First-principles data

Formula, Symmetry, Functional, Result
F1 N1 Zn2, I-42d, r²SCAN, Pugh's ductility index (B/G) 5.22; longitudinal sound velocity 4.77 km/s; shear wave velocity 1.87 km/s; vm 2.11 km/s; θD 267 K; minimum lattice thermal conductivity κ_min 0.85 W/mK
C1 Sc1 Sn1 Ti1, P6_3mc, r²SCAN, interband imaginary permittivity ε″ at 0.5 eV 62; interband imaginary permittivity ε″ at 0.75 eV 43; interband imaginary permittivity ε″ at 1 eV 28; interband imaginary permittivity ε″ at 1.25 eV 22; interband imaginary permittivity ε″ at 1.5 eV 19; interband imaginary permittivity ε″ at 2 eV 21